Simulation summary

1. bare Si(100), with buckled dimers (p(2×2)), reaction Zr(NEtMe)4 → Zr(NEtMe)3* + NEtMe* (dissociative adsorption), 1.18 nm² cell: r2SCAN+rVV10 equilibrium length of the product's newly created Zr-Si bond 2.82 Å, equilibrium length of the product's newly created N-Si bond 1.74 Å